Computed values

the gas-phase reaction cyclo[C(CH(CH3)2)CH2CH2CH(CH3)CH2CH] → cyclo[C(CHCH3)CH2CH2CH(CH3)CH2CH] + CH3 was studied in a collision-limit estimate on r2SCAN-D4//PBE0-D3(BJ) with Lindemann falloff (remark: not checked against measurements), where its log k upper limit (base 10, k in s⁻¹) at 300 °C and 100 Pa N2 equals -4.9.